- zinc blende GaP, Ti_Ga center, charge 0, spin 1/2, about D2 symmetry, nucleus: P with 4 Ga at 2.36 Å, 5.96 Å from the atom with the most spin, mean of 4 alike: DD-PBE0 on HSE06 geometries (remark: the isotropic part lacks core polarization) ³¹P Fermi contact hyperfine constant -1.84 MHz, ³¹P anisotropic hyperfine coupling constant b (A∥ = a + 2b) -0.50 MHz
- zinc blende InP [#216], nearest-neighbor Va_In–P_In pair, charge 0, spin 1/2, about Cs symmetry, nucleus: P with 3 In at 2.51 to 2.53 Å, 3.92 Å from the atom with the most spin, mean of 2 alike: r2SCAN on HSE06 geometries (remark: a lower, rearranged state exists; the isotropic part lacks core polarization) ³¹P Fermi contact hyperfine constant 92.3 MHz, ³¹P anisotropic hyperfine coupling constant b (A∥ = a + 2b) 8.23 MHz
- zircon-type HfSiO4, nearest-neighbor Va_O–P_Si pair, charge 0, spin 1/2, about Cs symmetry, nucleus: P with 3 O at 1.61 to 1.64 Å, part of the defect, 3.06 Å from the atom with the most spin: HSE06 (remark: this charge is never the stable one; the isotropic part lacks core polarization) ³¹P Fermi contact hyperfine constant 1141 MHz, ³¹P anisotropic hyperfine coupling constant b (A∥ = a + 2b) 34.7 MHz
- sinoite (Si2N2O), nearest-neighbor P_Si–Al_Si pair, charge +1, spin 1/2, about C1 symmetry, nucleus: P with 1 O at 1.52 Å and 3 N at 1.64 to 1.65 Å, part of the defect, 4.05 Å from the atom with the most spin: HSE06 (remark: the isotropic part lacks core polarization) ³¹P Fermi contact hyperfine constant -1.03 MHz, ³¹P anisotropic hyperfine coupling constant b (A∥ = a + 2b) 0.40 MHz
- wurtzite GaN [P63mc], Li on Ga's site next to P on N's site, charge +1, spin 1/2, about C1 symmetry, nucleus: P with 1 N at 1.75 Å, 1 Li at 2.28 Å and 2 Ga at 2.32 to 2.33 Å, part of the defect and with the most spin: DD-PBE0 on HSE06 geometries (remark: this charge is never the stable one; the isotropic part lacks core polarization) ³¹P Fermi contact hyperfine constant 270 MHz, ³¹P anisotropic hyperfine coupling constant b (A∥ = a + 2b) 183 MHz
- alpha-quartz SiO2 [P3221], Hf on Si's site next to P on Si's site, charge 0, spin 1/2, about C1 symmetry, nucleus: P with 4 O at 1.58 to 1.73 Å, part of the defect and with the most spin: PBEsol on HSE06 geometries (remark: this charge is never the stable one; the isotropic part lacks core polarization; in a test radical the isotropic part was over 25% off the all-electron value) ³¹P Fermi contact hyperfine constant 3284 MHz, ³¹P anisotropic hyperfine coupling constant b (A∥ = a + 2b) 131 MHz